Calculated properties

Calculations on C6H8O4Zn (No. 2) with r2SCAN+rVV10 yield an O 2p orbital occupancy per atom of 4.8 and a DOS-weighted average of E − E_VBM over occupied O 2p states of -3.03 eV.
With r²SCAN, we obtain for La2Pd2Al (Immm) a La 5d orbital occupancy per atom of 2.1, a normalized first moment of the occupied La 5d projected density of states about EF of -2.13 eV, a La 4f orbital occupancy per atom of 0.2, a normalized first moment of the occupied La 4f projected density of states about EF of -1.89 eV, a Pd 4d orbital occupancy per atom of 9.2 and a normalized first moment of the occupied Pd 4d projected density of states about EF of -3.43 eV.
Calculations on Na2MgIn (No. 216) with r²SCAN yield an In 5s orbital occupancy per atom of 1.6, a normalized first moment of the occupied In 5s projected density of states about EF of -5.21 eV, an In 5p orbital occupancy per atom of 3.3 and a normalized first moment of the occupied In 5p projected density of states about EF of -1.38 eV.
With r2SCAN+rVV10, we obtain for HfTi2Te4 (No. 12) a Hf 5d orbital occupancy per atom of 3.1, a Ti 3d orbital occupancy per atom of 2.9, a normalized first moment of the occupied Ti 3d projected density of states about EF of -2.02 eV, a Te 5s orbital occupancy per atom of 1.7, a normalized first moment of the occupied Te 5s projected density of states about EF of -12.15 eV and a Te 5p orbital occupancy per atom of 4.5.